First-principles data

Q: What does DFT (r2SCAN) give for a (010)-oriented RuCuO4 surface in P21/c, monoclinic (8.7-Å-thick slab)?
A: The calculated E_gap is 0.00 eV.

Task: estimate the PBEsol+DMFT result for WMoSTe3 in P21/m.
Answer: calculated E_gap 0.72 eV

Task: estimate the PBEsol+DMFT result for V2CS2 in P-3m1, trigonal.
Answer: calculated E_gap 0.00 eV

Task: estimate the HSEsol result for an isolated sheet of NbSn3S8 in P2/m, monoclinic (2-layer slab).
Answer: calculated E_gap 0.00 eV

Task: estimate the hybrid DFT (HSE06) result for a thin film exposing the (10-10) face of Sc3Ir2In3 (thickness ≈ 13 Å, indices referred to the ordered cell, Mg substituted for the outermost Sc).
Answer: calculated E_gap 0.00 eV

Q: What does LDA (VWN) give for NiAu8 in I4/mmm?
A: The calculated E_gap is 0.00 eV.

Q: What does r2SCAN+rVV10 give for a (110)-oriented Ba3Zn2Ge4 surface in C2/m, monoclinic (8.2-Å-thick slab)?
A: The calculated E_gap is 0.00 eV.

Task: estimate the DFT (r2SCAN) result for Sc3Rh2Ag in P4/mmm, tetragonal.
Answer: calculated E_gap 0.00 eV

Q: What does hybrid DFT (HSE06) give for a (001)-oriented Sc3Hf2N4 surface in C2/m, monoclinic (6.7-Å-thick slab)?
A: The calculated E_gap is 0.00 eV.

Q: What does hybrid DFT (HSE06) give for MoCo3Si5 in P3m1, trigonal?
A: The calculated E_gap is 0.00 eV.

Q: What does DFT (r2SCAN) give for an isolated sheet of VSnPtSe6 in Cm, monoclinic (2-layer slab) (remark: doubtful: the gap is so narrow that the bands may be crossed or inverted)?
A: The calculated E_gap is 0.10 eV.

Q: What does PBEsol+DMFT give for TaCo2Al5 in I4/mmm, tetragonal?
A: The calculated E_gap is 0.00 eV.

Q: What does hybrid DFT (HSE06) give for a (110)-oriented NiAuSn6 surface in C2/m, monoclinic (9.9-Å-thick slab)?
A: The calculated E_gap is 0.00 eV.

Task: estimate the GW (G₀W₀@r2SCAN) result for a (110)-oriented ordered Ga0.5In0.5As surface in Pmc21, orthorhombic (7.2-Å-thick slab).
Answer: calculated E_gap 2.06 eV
In the lab, bulk Ga0.5In0.5As (alloy, F-43m) shows a band gap of 0.81 eV.

Task: estimate the hybrid DFT (HSE06) result for a (10-10)-oriented Ca3PtGa3Sn2 surface in P-62m, hexagonal (18.7-Å-thick slab).
Answer: calculated E_gap 0.00 eV

Task: estimate the optB88-vdW result for HfTi2C2N in I4mm, tetragonal.
Answer: calculated E_gap 0.00 eV

Task: estimate the hybrid DFT (HSE06) result for GaAl2As3 in Pmn21, orthorhombic.
Answer: calculated E_gap 2.01 eV

Q: What does hybrid DFT (HSE06) give for a (0001)-oriented MgNiO3 surface in R-3, rhombohedral (13.5-Å-thick slab)?
A: The calculated E_gap is 2.79 eV.

Q: What does HSE06+D3(BJ) give for an isolated sheet of HfZrV2S8 in C2/m, monoclinic (1-layer slab) (remark: doubtful: the cells may differ in a second way, such as a distortion that only some of them made, so their differences needn't come from the stated change)?
A: The calculated E_gap is 0.41 eV.

Q: What does DFT-PBEsol give for MnV2Co4Ga in I4mm (remark: doubtful: it relaxed to a cell whose proportions differ from the given one's by over 8%)?
A: The calculated E_gap is 0.00 eV.

Q: What does hybrid DFT (HSE06) give for a (100)-oriented PtTe5 surface in Cmmm, orthorhombic (8.2-Å-thick slab)?
A: The calculated E_gap is 0.00 eV.

Q: What does rev-vdW-DF2 give for monoclinic double perovskite Sr2ScNbO6?
A: The calculated E_gap is 3.08 eV.

Task: estimate the HSE12 result for Sn5BiSe6 in C2/m, monoclinic.
Answer: calculated E_gap 0.00 eV

Task: estimate the DFT-PBEsol result for Ba2InGaBi2 in Pm, monoclinic.
Answer: calculated E_gap 0.31 eV